Simulation summary

We ran DFT-r2SCAN on hexagonal TiSi2 (space group P6222) (C40 phase, under uniaxial tensile stress along [2-1-10]) and found that its initial modulus of elasticity is 325 GPa.
When cubic W (space group Pm-3n) (A15 phase, under uniaxial tensile stress along [100]) is calculated with DFT-r2SCAN, the initial modulus of elasticity is 575 GPa.
When HfN (space group Fm-3m) (in tension along [110], other stresses relaxed) is calculated with DFT-r2SCAN, the initial modulus of elasticity is 389 GPa.
When cubic KTaO3 (space group Pm-3m) (cubic perovskite, ideal tensile test along [111], cell free to relax under zero stress in the other components) is calculated with DFT-r2SCAN, the initial modulus of elasticity is 276 GPa.